formula, symmetry, functional, n-type Fermi surface complexity factor Nv*K* from HSE06, HSE06 electron effective mass along the lightest direction [mₑ], effective mass m* of electrons along the axis of largest mass from the HSE06 hybrid functional [mₑ], min[E_CB2(k) − E_CB1(k)] for k near the CBM (HSE06) [eV], assured electron Fermi-surface complexity factor Nv*K* at the HSE06 level, assured DOS mass md* for electrons from HSE06 [mₑ]
Zn3TeSe2, #9, DFT-HSE06, 0.9, 0.13, 0.13, 0.86, 0.9, 0.13
SrCa2O3, #71, DFT-HSE06, 2.9, 0.51, 0.57, 1, 1.2, 0.61
CaIn2P2, #194, DFT-HSE06, 2.9, 0.24, 0.32, 0.08, 2.9, 0.59
ordered ZnSe0.8S0.2, #160, DFT-HSE06, 0.9, 0.16, 0.16, 0.99, 0.9, 0.15
ordered Ga0.5Al0.5N, #156, DFT-HSE06, 1, 0.26, 0.26, 2.7, 1, 0.26
InAlTe3, #9, DFT-HSE06, 2.3, 0.21, 0.46, 0.18, 2.3, 0.54
Ge5Te4Se, I4/mmm, DFT-HSE06, 6.2, 0.08, 0.22, 0.05, 6.2, 0.48
In5P3S3, #25, DFT-HSE06, 0.9, 0.15, 0.18, 1.1, 0.9, 0.16